Crystal  Space group  System  Method  Remark  Result
Co3Pd  P-6m2  -  DFT (PBE)  -  formation energy 0.08 eV per atom
W2Hf2S5Se3  P3m1  -  PBE+D3(BJ)  -  density of states within about 0.4 eV of the Fermi level 0.219 states/eV per atom
Ca3CrGaO6  R-3c  -  PBE+U  -  lattice constant a 9.276 Å; lattice constant c 10.69 Å
RuCu3Al8  C2  -  MACE-MPA-0 (machine-learned potential)  -  lowest optical phonon at the zone centre (negative if imaginary) 90.99 cm⁻¹
magnesium hydride (MgH2)  Fm-3m  -  DFT (PBEsol)  -  density of states within about 0.2 eV of the Fermi level 0.085 states/eV per atom; energy relative to the rutile structure 90.04 meV/atom
Sr2CoTeO6  I4/m  -  DFT (PBEsol)  -  formation energy -1.90 eV per atom
ScInGaAlO6  R3  under biaxial strain of +3% in the (0001) plane  DFT (PBEsol)  -  strain normal to the (0001) plane -2.457 %
CaPbTi2O6  Pmm2  -  DFT (PBEsol)  -  calculated band gap 2.37 eV
SiGeN2O  Cc  +1% uniaxial strain parallel to [100]  PET-MAD-S 1.6+D3(BJ) (machine-learned potential)  -  volume 12.7 Å³ per atom
L12 MnZn3  Pm-3m  spins ferromagnetic  RPBE  -  net magnetic moment 0.66 μB per atom
MgCuPI  P4/mmm  cell parameters taken from MgCuPBr  DFT (PBE)  -  calculated band gap 0.00 eV
GaBAsP  R3m  -0.75% uniaxial strain along [1-100]  HSE06@PBE  -  calculated band gap 1.27 eV
In2AlGaO6  R3  under biaxial strain of -2% in the (0001) plane  revPBE  -  volume 11.0 Å³ per atom
Mn2AuZn  P4/mmm  -  DFT (PBEsol)  -  formation energy 0.09 eV per atom
SiHfS4  Cmmm  -  DFT-LDA  -  calculated band gap 0.00 eV
Mg2Co3Cu3C2  P-4m2  at 7.5 GPa  r2SCAN meta-GGA  -  density of states within about 0.2 eV of the Fermi level 0.524 states/eV per atom
CsSc3Au2Te6  C2/m  +1.5% uniaxial strain parallel to [010]  DFT (PBEsol)  -  calculated band gap 0.00 eV
CoPd  P3m1  -  DFT (PBEsol)  -  volume 12.7 Å³ per atom
ordered Cd0.5Hg0.5Te  R3m  -  revPBE+D3  -  formation energy -0.20 eV per atom
tungsten(VI) oxide (WO3)  Pm-3m  -1% uniaxial strain parallel to [110]  PET-OMAD-S (machine-learned potential)  without LO-TO splitting  highest zone-center phonon frequency 597 cm⁻¹
LiNaClBr  R3m  -  r2SCAN meta-GGA  -  calculated smallest direct gap 5.268 eV
CdCl2-type cadmium(II) bromide  -  -  PBE+D3(BJ)  -  elastic constant C33 21.82 GPa; elastic constant C44 5.51 GPa; Poisson's ratio (Hill average) 0.292
LiPt6Zn  P4/mmm  -  PET-OMAD-S (machine-learned potential)  -  formation energy -0.36 eV per atom
TaAsBr  P-6m2  -  PET-OMat-S (machine-learned potential)  doubtful: it includes the strain energy of another functional's geometry  formation energy -0.25 eV per atom